1. gas-phase dissociation RhCp(CO)(py) → RhCp(CO) + pyridine, py: pyridine: ωB97M-V//ωB97X-D3(BJ) (remark: not checked against measurements; a ground state's spin is unsure) BDE(0 K) 1.44 eV
2. RuOI → RuI + O (gas phase): CCSD(T)//ωB97X-D3(BJ) (remark: not checked against measurements; some of this molecule's thresholds have a large triples correction; a ground state's spin is unsure) BDE(0 K) 4.79 eV
3. gas-phase dissociation In(CH2Ph)Cl2 → In(CH2Ph)Cl + Cl: r2SCAN-D4//ωB97X-D3(BJ) (remark: not checked against measurements) BDE(0 K) 3.66 eV
4. AlH(OH) → Al(OH) + H (gas phase): r2SCAN-D4//ωB97X-D3(BJ) (remark: not checked against measurements) BDE(0 K) 1.70 eV
5. gas-phase dissociation BCl3(PMe3) → BCl2(PMe3) + Cl: ωB97M-V//ωB97X-D3(BJ) (remark: not checked against measurements) BDE(0 K) 4.74 eV
6. bond scission in a free Ru(CO)<sub>4</sub>(N<sub>2</sub>) molecule to form Ru(CO)<sub>4</sub> and N<sub>2</sub>: B2GP-PLYP-D3(BJ)//ωB97X-D3(BJ) (remark: not checked against measurements) BDE(0 K) 0.36 eV
7. gas-phase dissociation TeH(OMe) → TeH + OCH3: CCSD(T)//ωB97X-D3(BJ) (remark: not checked against measurements) BDE(0 K) 2.07 eV
8. bond scission in a free MoOCl(NH<sub>2</sub>) molecule to form MoOCl and NH<sub>2</sub>: ωB97M-V//ωB97X-D3(BJ) (remark: not checked against measurements; a ground state's spin is unsure) BDE(0 K) 3.73 eV
9. gas-phase dissociation ZnEt(OH) → ZnEt + OH: CCSD(T)//ωB97X-D3(BJ) (remark: not checked against measurements) BDE(0 K) 4.45 eV
10. bond scission in a free Ni(CO)<sub>2</sub>(PF<sub>3</sub>) molecule to form Ni(CO)<sub>2</sub> and PF<sub>3</sub>: ωB97M-V//ωB97X-D3(BJ) (remark: not checked against measurements) BDE(0 K) 1.24 eV
11. gas-phase dissociation InMe(NEtMe) → In(NEtMe) + CH3: ωB97M-V//ωB97X-D3(BJ) (remark: not checked against measurements) BDE(0 K) 0.82 eV
12. the gas-phase dissociation CrCp → Cr + Cp: ωB97M-V//ωB97X-D3(BJ) (remark: not checked against measurements) BDE(0 K) 2.51 eV